DFT results

At the HSE06 level, a sheet of HfTiSe4 shows a conduction band minimum below the vacuum level of 5.1 eV.
According to LDA, ReVS2Te2 in P-6m2 ((0001) in-plane biaxial strain of +1.5%) has a calculated band-gap energy of 0.0 eV.